Computed values

At the r²SCAN+rVV10 level, the reaction Hf(MeCp)2Me(OMe) → C14H19HfO* + H* (by C-H scission; Hf(MeCp)2Me(OMe) = methoxo(methyl)bis(methylcyclopentadienyl)hafnium) at a full inhibitor layer of butylphosphonic acid (bound by BuPO3H2 → PC4H10O3* + ½ H2; 5.7 per nm²), less one molecule per cell, on clean Ru(0001) (supercell area of 1.57 nm²) (remark: not checked against measurements; a product has no bond to the surface, and might desorb; the reference layer relaxed to a lower form) shows a ΔEr for forming the adsorbed products from the non-interacting reactants of 0.53 eV. At the optB88-vdW//rev-vdW-DF2 level, the elementary step CH3CHC* + O* → CH2CHC* + OH* on Co(0001) (remark: not checked against measurements) shows a surface reaction energy ΔE, each adsorbate in its own cell of 0.39 eV. According to rev-vdW-DF2, the reaction Zr(N(CH3)2)* → Zr(CH3NCH2)* + H* on Si-terminated ZrSi2(021) (axes c < a < b) (remark: this method puts whole depositions too far uphill) has a surface reaction energy ΔE, each adsorbate in its own cell of 0.22 eV. At the optB88-vdW//rev-vdW-DF2 level, the reaction cod* → cyclo[CH2CH2CHCHCH2CHCHCH]* + H* on Si-terminated PtSi(011) (axes b < a < c) (cod: 1,5-cyclooctadiene) (remark: not checked against measurements; the surface itself rearranges) shows a surface reaction energy ΔE, each adsorbate in its own cell of -0.38 eV. According to PBE0-D3(BJ) on r²SCAN+rVV10 geometries, the reaction Si-O + H2 → Si-H + H-O of one molecule with one Si-O bond in BPSG with an atomic ratio B:P:Si = 3:2:14 (modeled as Si28B6P4O75) (lowest located in a site search for this bond type) (remark: the same calculation in r2SCAN+rVV10 missed its lab check on reaction energies; the glass is a bond-switching model; includes a lasting rearrangement of the glass) has a reaction energy relative to the gas-phase molecule and the pristine glass (negative = exothermic) of 0.40 eV. At the rev-vdW-DF2//r²SCAN+rVV10 level, the reaction PH2(tBu) → PH(tBu)* + H* (PH2(tBu) = (tert-butyl)phosphine) on bare Si(100) slab with buckled Si–Si dimers in p(2×2) periodicity (supercell area of 1.18 nm²) (remark: not checked against measurements) shows an annealed-surface reaction energy, separated reactants to adsorbed products of -1.96 eV. According to optB88-vdW//rev-vdW-DF2, adsorbed TaHI4 + adsorbed H → adsorbed TaI4 + adsorbed H2 on Al-terminated Al3Ta(110) (remark: this method puts whole depositions too far uphill) has a surface reaction energy ΔE, each adsorbate in its own cell of 0.01 eV. According to HSE06-D3(BJ)//r²SCAN+rVV10, the etch step *ZrF5 + *O + HF(g) + H2O(g) → *ZrF5-F + *O-H + H2O(g) (HF splitting its H-F bond over ZrF5 and O, with H2O as the proton's relay) on fluorinated (-111) facet of m-ZrO2 carrying 18.0 F per square nanometre (cell area 1.33 nm²) (remark: not checked against measurements; other bonds change too; the product is barely a minimum; the product isn't quite the equation's; the surface is metastable, as it has a lower form) has a ΔE_rxn (separated reactants → adsorbed products, before desorption) of -0.51 eV and a product desorption energy of 0.73 eV. At the rev-vdW-DF2 level, the decomposition of surface-bound Al(N(CH3)2) to an adsorbed aluminum atom and adsorbed N(CH3)2 on the molybdenum (111) surface (remark: this method puts whole depositions too far uphill) shows a surface reaction energy ΔE, each adsorbate in its own cell of -0.06 eV. At the optB88-vdW//rev-vdW-DF2 level, the reaction Ti(CH3CH(CH3)O)4* + H* → Ti(CH3CH(CH3)O)3* + CH3CH(CH3)OH* on Si-terminated C49-TiSi2(021) (axes a < c < b) (remark: this method puts whole depositions too far uphill) shows a surface reaction energy ΔE, each adsorbate in its own cell of 0.83 eV. At the rev-vdW-DF2 level, the reaction Ti(NH2)(Cp)* → TiCp(NH)* + H* on N/Ti-terminated TiN(100) (remark: this method puts whole depositions too far uphill) shows a surface reaction energy ΔE, each adsorbate in its own cell of 0.64 eV. At the r²SCAN+rVV10 level, the reaction H* + H* → H2(g) (recombinative desorption) at the two atoms of one dimer (Si-H and C-H) on Si(001) surface with a 2×1 surface unit cell and H termination (surface supercell of 2.36 nm²) (remark: not checked against measurements) shows an energy of reaction to the separated products of 2.28 eV, a pre-desorption reaction energy (to adsorbed products) of 2.25 eV and a desorption energy of the gaseous product of 0.03 eV. At the r²SCAN+rVV10 level, the reaction Al-O + H2 → Al-H + H-O of one molecule with one Al-O bond in amorphous Al2O3 (lowest found in a search over such bonds) (remark: this method missed its lab check on reaction energies; a learned potential made the glass; the search is unsure in glasses with a metal; includes a lasting rearrangement of the glass) shows a reaction energy relative to the gas-phase molecule and the pristine glass (negative = exothermic) of 0.41 eV. At the RPBE//rev-vdW-DF2 level, I atom transfer from adsorbed SiBr2I to the Si-terminated Mo3Si(110) surface, leaving SiBr2* (remark: not checked against measurements) shows a surface reaction energy ΔE, each adsorbate in its own cell of -0.04 eV. According to RPBE//rev-vdW-DF2, the surface step MoO2Cl2* + H* ⟶ MoO2Cl* + HCl* on tetragonal MoSi2(112) terminated by Si (remark: this method puts whole depositions too far uphill; the surface itself rearranges) has a surface reaction energy ΔE, each adsorbate in its own cell of 0.39 eV. At the RPBE//rev-vdW-DF2 level, decomposition of surface-bound Ni(CH3N(CH3)CH2C(CH3)O) to adsorbed Ni and adsorbed CH3N(CH3)CH2C(CH3)O on nickel (111) (remark: this method puts whole depositions too far uphill) shows a surface reaction energy ΔE, each adsorbate in its own cell of 1.12 eV. At the r²SCAN+rVV10//rev-vdW-DF2 level, the reaction Ir(hfac)(CO)2* → Ir(CF3C(O)CC(CF3)O)(CO)2* + H* on Ir(111) (hfac: hexafluoroacetylacetonate) (remark: this method puts whole depositions too far uphill) shows a surface reaction energy ΔE, each adsorbate in its own cell of -0.16 eV. According to r²SCAN+rVV10//rev-vdW-DF2, SiCl2N(CH3)2* → N(CH3)2* + SiCl2* on Ni-terminated δ-Ni2Si(100) (lattice parameters b < a < c) (remark: not checked against measurements) has a surface reaction energy ΔE, each adsorbate in its own cell of 0.28 eV. At the RPBE//rev-vdW-DF2 level, the reaction Ti(C2H4)I3* → TiI3* + C2H4* on Al-terminated Al3Ti(110) (remark: this method puts whole depositions too far uphill) shows a surface reaction energy ΔE, each adsorbate in its own cell of 0.18 eV. According to rev-vdW-DF2//r²SCAN+rVV10, the reaction O-H* + HfCp2Cl2 → O-Hf(C5H5)Cl2* + CpH (HfCp2Cl2 = dichlorobis(cyclopentadienyl)hafnium) at a full inhibitor layer of acetylacetone (enol) (bound by Hacac + OH* → C5H7O2* + H2O; 3.3 per nm²), less one molecule per cell, on amorphous HfO2 film surface with an areal OH density of 6.7/nm² (supercell area of 1.19 nm²) (remark: not checked against measurements; one patch of a glass that a learned potential made) has a ΔEr for forming the adsorbed products from the non-interacting reactants of 0.78 eV and a reaction energy between isolated reactants and isolated products of 0.40 eV. At the r²SCAN+rVV10 level, the reaction HfCp(NMe2)3 → C11H22HfN3* + H* (by C-H scission; HfCp(NMe2)3 = (cyclopentadienyl)tris(dimethylamido)hafnium) at a full inhibitor layer of butanal (bound by butanal → C4H7O* + ½ H2; 4.0 per nm²) on clean W(110) (supercell area of 1.48 nm²) (remark: not checked against measurements; a product has no bond to the surface, and might desorb) shows a ΔEr for forming the adsorbed products from the non-interacting reactants of -0.08 eV. According to RPBE//rev-vdW-DF2, the reaction SiI2N(C(CH3)(NCH3))(CH3)* → SiIN(C(CH3)(NCH3))(CH3)* + I* on Sc/Si-terminated ScSi(010) (axes c < a < b) (remark: not checked against measurements; the program warned about an electronic state) has a surface reaction energy ΔE, each adsorbate in its own cell of -2.10 eV. According to RPBE//rev-vdW-DF2, scission of surface-bound Rh(CH2CHCH2)(CO) into surface-bound Rh(CO) and CH2CHCH2 on Rh(211) (remark: this method puts whole depositions too far uphill) has a surface reaction energy ΔE, each adsorbate in its own cell of -0.29 eV. At the rev-vdW-DF2//r²SCAN+rVV10 level, the reaction [C5H7O2]* + HfCl4 → Cl* + [C5H7O2]HfCl3 at a full inhibitor layer of acetylacetone (enol) (bound by Hacac + NH2* → C5H7O2* + NH3; 3.4 per nm²), less one molecule per cell, on amorphous Si3N4 with 4.3 NH2 and 4.3 NH per nm² (1.16 nm² cell) (remark: not checked against measurements; its edge-sharing tetrahedra may be unusually reactive; one patch of a glass that a learned potential made; the slab has a lower form) shows a ΔEr for forming the adsorbed products from the non-interacting reactants of -0.26 eV. At the RPBE//rev-vdW-DF2 level, the reaction SiI3OC(CH3)(CHC(CH3)(O))* → SiI2OC(CH3)(CHC(CH3)(O))* + I* on Si-terminated NiSi2(111) (remark: not checked against measurements; a lower, chelated state may have been missed) shows a surface reaction energy ΔE, each adsorbate in its own cell of -0.93 eV. At the rev-vdW-DF2//r²SCAN+rVV10 level, the reaction SiMe3(NHSiMe3) → SiMe3* + NHSiMe3* (SiMe3(NHSiMe3) = hexamethyldisilazane) on bare Cu(111) (0.88 nm² cell) (remark: not checked against measurements) shows a ΔEr for forming the adsorbed products from the non-interacting reactants of -0.17 eV. According to RPBE//rev-vdW-DF2, the reaction Mo(C6H6)(NH3)* → Mo(C6H6)* + NH3* on Mo/N-terminated β-Mo2N(001) (remark: this method puts whole depositions too far uphill; close to its periodic image, so may depend on the cell's size; the program warned about an electronic state) has a surface reaction energy ΔE, each adsorbate in its own cell of -0.69 eV. According to r²SCAN+rVV10//rev-vdW-DF2, bond scission in adsorbed C2H6 to give 2 CH3* on the Co/Si-terminated surface of CoSi2(110) (remark: not checked against measurements) has a surface reaction energy ΔE, each adsorbate in its own cell of -0.25 eV. According to rev-vdW-DF2//r²SCAN+rVV10, the reaction Ge-H* + HfCl4 → Ge-HfCl3* + HCl on H/Si0.5Ge0.5(100)-(2×1) (two H per dimer, one on each atom) (supercell area of 1.22 nm²) (remark: not checked against measurements; one random arrangement of the alloy) has a ΔEr for forming the adsorbed products from the non-interacting reactants of 0.75 eV, a reaction energy between isolated reactants and isolated products of 1.09 eV and a desorption energy of the gaseous by-product of 0.34 eV. According to rev-vdW-DF2, the reaction Hf(NH2)Cl3* → Hf(NH)Cl3* + H* on Hf/N-terminated HfN(100) (remark: this method puts whole depositions too far uphill; the program warned about an electronic state) has a surface reaction energy ΔE, each adsorbate in its own cell of -0.23 eV. According to optB88-vdW//rev-vdW-DF2, the reaction SiCl2F(a) → SiClF(a) + Cl(a) on IrSi(011), Si termination, b < a < c axis convention (remark: not checked against measurements) has a surface reaction energy ΔE, each adsorbate in its own cell of -0.58 eV. At the r²SCAN+rVV10//rev-vdW-DF2 level, TaCl5* + SiI3* → TaCl4* + SiClI3* on TaSi2(10-12) (Si termination) (remark: this method puts whole depositions too far uphill) shows a surface reaction energy ΔE, each adsorbate in its own cell of 0.93 eV.